Simulation summary

gaseous bis(cyclopentadienyl)iron (FeCp2), Fe atom (bonded to 10 C), gas phase, single molecule | HSE06 ΔSCF on r2SCAN+rVV10 geometries (remark: less sure for a transition metal in a compound) | Fe 2p3/2 binding energy shift relative to Fe bonded to 5 C in gas-phase Fe(CO)₅: -2.56 eV
bare Cu(111), Fe atom (in C4FeO4; bonded to 4 C, and to 3 Cu of the surface) of reacted Fe(CO)5 (split into C4FeO4 (on Cu) and CO (on Cu)), coverage 1.14 per nm² | RPBE ΔSCF on r2SCAN+rVV10 geometries (remark: not checked against measurements; other products may be lower; less sure for a transition metal in a compound) | ΔE_B(Fe 2p3/2) relative to Fe bound to 5 C in Fe(CO)₅(g), with the adsorbate-free work function φ added to the Fermi-referenced E_B: -3.44 eV